DFT-r2SCAN gives AlGaOY₄ in Cmcm, no. 63 an intensity reflection coefficient at 450 nm of 47 %, an intensity reflection coefficient at 550 nm of 47 %, an intensity reflection coefficient at 633 nm of 52 % and an intensity reflection coefficient at 650 nm of 52 %.
DFT-r2SCAN predicts that Au₄MgTi in P4/mmm, no. 123 has a titanium 3d density of states at the Fermi energy per eV per titanium atom of 1.03 and a gold 5d density of states at the Fermi energy per eV per gold atom of 0.052.